crystal & space group & case & theory & remark & principal ¹⁴N hyperfine value (smallest in size) [MHz] & principal ¹⁴N hyperfine value (middle in size) [MHz] & principal ¹⁴N hyperfine value (largest in size) [MHz] & core-polarization part of the isotropic ¹⁴N hyperfine coupling [MHz] \\
\hline
beta-trisilicon tetranitride & - & defect pair of O in an interstitial position and a substitutional P impurity at the Si site, charge 0, spin 1/2, about Cs symmetry, nucleus: N with 3 Si at 1.74 to 1.75 Å, 2.8 Å from the atom with the most spin, mean of 2 alike & HSE06 & - & 2.18 & 2.18 & 13.2 & -3.48 \\
disilicon dinitride oxide & Cmc2_1, orthorhombic & defect pair of H in an interstitial position and O on the N site, charge +1, spin 1/2, about C1 symmetry, nucleus: N with 3 Si at 1.72 to 1.73 Å, 2.52 Å from the atom with the most spin & HSE06 & this charge is never the stable one & 4.34 & 4.35 & 10.5 & -1.76 \\
wurtzite aluminium nitride & - & defect pair of H in an interstitial position and a substitutional C impurity at the N site, charge +1, spin 1/2, about Cs symmetry, nucleus: N with 4 Al at 1.87 to 1.90 Å, 3.03 Å from the atom with the most spin, mean of 2 alike & HSE06 & - & 0.94 & 0.99 & 9.75 & -2.81 \\